Computed values

Q: What does DFT (PBEsol) give for GeSi₄ (R3m) (-0.75% strain applied along the [11-20] axis)?
A: The energy relative to the unstrained cell is 0.558 meV/atom and the uniaxial stress, positive in tension is -1.151 GPa.

Task: estimate the DFT (PBEsol) result for Ru3Co3Ni (R3m) (-1.5% uniaxial strain along [0001]).
Answer: calculated band gap 0.0 eV

Q: What does DFT (PBEsol) give for LaScBr₄Cl₂ (Pm) (+0.75% strain applied along the [001] axis) (remark: doubtful: it relaxed to a cell whose proportions differ from the given one's by over 8%)?
A: The calculated band gap is 2.3 eV.

Task: estimate the DFT (PBE) result for Sc8Zr3Fe4 (Fm-3m).
Answer: magnetic moment 0.1 μB/atom

Q: What does HSE06@PBE give for Mg₃CdZn₂O₆ (Cm) (ε_biax = +1.2% in the (001) plane)?
A: The calculated smallest direct gap is 3.151 eV.

Task: estimate the PET-OMAD-S (machine-learned potential) result for Sn₃Si₅ (Amm2).
Answer: volume 25 Å³/atom

Q: What does PBE+D3(BJ) give for La₃Al (Pm-3m) (remark: doubtful)?
A: The mean Fermi velocity is 3.134 10⁵ m/s.

Task: estimate the r2SCAN+rVV10 result for ZrTe₂ (P-3m1).
Answer: volume 31 Å³/atom

Task: estimate the r2SCAN meta-GGA result for Zn2SnO4 (Pbam) (+0.5% biaxial strain in the (001) plane).
Answer: longest distance from O to its first shell of neighbours 2.133 Å and strain normal to the (001) plane -0.426 %

Task: estimate the DFT (PBE) result for Co₂Pt₃PdNi₂ (Pmm2) (ε_biax = -3% in the (100) plane).
Answer: lattice constant a 3.881 Å, lattice constant b 3.706 Å, lattice constant c 7.278 Å, density 14.71 g/cm³, mean distance to the nearest neighbour 2.554 Å and shortest distance from Pd to its first shell of neighbours 2.590 Å

Task: estimate the DFT (PBEsol) result for Sn₂GeTe₃ (P-3m1).
Answer: formation energy -0.2 eV/atom

Q: What does GFN1-xTB (tight binding) give for InGaAlP₃ (P3m1)?
A: The lowest optical phonon at the zone centre (negative if imaginary) is 50.02 cm⁻¹.

Task: estimate the HSE06@PBE result for corundum-type Ga₂O₃ (ε_biax = -2.4% in the (0001) plane).
Answer: calculated smallest direct gap 5.052 eV
As measured, unstrained Ga2O3 (α (corundum), R-3c) has a smallest direct gap of 5.3 eV.

Q: What does DFT-LDA give for Co₂Au (I4/mmm)?
A: The magnetic moment is 1.1 μB/atom.

Task: estimate the DFT (PBE) result for 8H-ZnS (P6₃mc) (+0.75% strain applied along the [0001] axis).
Answer: calculated smallest direct gap 1.998 eV
Experimentally, unstrained ZnS (8H, P63mc) has a band gap of 3.83 eV.

Task: estimate the DFT-LDA result for CdI2-type HfSe₂.
Answer: volume 23 Å³/atom

Q: What does TPSS give for rock-salt HfC (Fm-3m)?
A: The volume is 12 Å³/atom.

Task: estimate the BLYP result for a sheet of Mo2S3Se (remark: doubtful).
Answer: ionization potential 5.7 eV

Q: What does DFT (PBEsol) give for CaCu5-type GdCu₅ (ε_biax = -1% in the (0001) plane)?
A: The strain normal to the (0001) plane is 0.923 %.

Task: estimate the PBE+D3(BJ) result for HfZrCl8 (P2) (at 4 GPa).
Answer: longest distance from Zr to its first shell of neighbours 2.634 Å and change in volume -15.74 %

Task: estimate the DFT (PBEsol) result for CuPt-type PtAg.
Answer: density of states within about 0.2 eV of the Fermi level 0.405 states/eV per atom and mean Fermi velocity 8.372 10⁵ m/s

Task: estimate the DFT (PBEsol) result for Fe₃RhN (Pm-3m) (remark: doubtful).
Answer: density of states within about 0.2 eV of the Fermi level 1.102 states/eV per atom, elastic constant C11 366.4 GPa, elastic constant C12 119.6 GPa, Poisson's ratio (Hill average) 0.286 and longitudinal speed of sound in a polycrystal 6.188 km/s

Q: What does r2SCAN meta-GGA give for ErCoGa₅ (P4/mmm) (remark: doubtful: it includes the strain energy of another functional's geometry)?
A: The formation energy is -0.4 eV/atom.

Task: estimate the PET-OMat-S (machine-learned potential) result for RuNi₂Si₆ (P-3m1).
Answer: formation energy -0.3 eV/atom